r2SCAN meta-GGA run on SrB2PtO6 (R-3, rhombohedral) finished: onset of strong absorption (10 per μm) = 3.006 eV, reflectance at 589 nm = 14.90 %, refractive index at 589 nm = 2.258, extinction coefficient at 589 nm = 0.000, refractive index at 193 nm = 1.459
OFR2 run on intermetallic Ca2NiAu3Ga4 (P-4m2, tetragonal) (remark: doubtful: it includes the strain energy of another functional's geometry) finished: formation energy = -0.5 eV/atom
r2SCAN meta-GGA run on Ge7Si5 (Pm, monoclinic) finished: hole mass (harmonic mean over directions) = 0.144 m_e
WC run on intermetallic Ba4Fe (Pm-3m, cubic) finished: net magnetic moment = 0.4 μB/atom
GFN1-xTB (tight binding) run on ReWMoNbSe8 (Pmm2, orthorhombic), +0.75% biaxial strain in the (010) plane finished: theoretical band gap = 0.0 eV
HSE06 hybrid DFT run on tin germanide (Sn3Ge) (I-42d, tetragonal), on the lattice of InSn3 finished: theoretical band gap = 0.0 eV
DD-r²SCANH run on CsKMnCl4Br2 (I-4m2) finished: net magnetic moment = 0.3 μB/atom
MACE-MPA-0 (machine-learned potential) run on intermetallic IrFeZn6 (Pmm2, orthorhombic) (remark: not the ground state) finished: formation energy = -0.1 eV/atom